Calculated properties

PBEsol gives AgScSrSSe2 (Cmcm) a calculated smallest direct gap of 1.125 eV. DD-r2SCANH predicts that C7H5BrSe2 (P21) has a calculated smallest direct gap of 2.576 eV. LDA gives Mn2CaO8 (P-3m1) a calculated smallest direct gap of 1.688 eV. HSE06 gives GaIn6Sb7 (R3) a calculated smallest direct gap of 0.307 eV. LC-ωPBE gives AgNaI6 (P-1) (under biaxial strain of +1.5% in the (001) plane) (remark: doubtful: it relaxed to a cell whose proportions differ from the given one's by over 8%) a calculated smallest direct gap of 5.468 eV, an energy relative to the unstrained cell of 0.787 meV/atom and a mean in-plane stress, positive in tension of 0.169 GPa. MN12-SX predicts that Sr3GeO (Pnma) (pressurized to 4 GPa) has a calculated smallest direct gap of 0.671 eV and a median energy of the optical transitions of 2.841 eV. evGW0@r2SCAN gives Al3Ga5Te3Se5 (P3m1) (pressurized to 0.5 GPa) a calculated smallest direct gap of 1.790 eV. evGW0@r2SCAN predicts that Mg3S2Te (P-3m1) has a calculated smallest direct gap of 2.404 eV.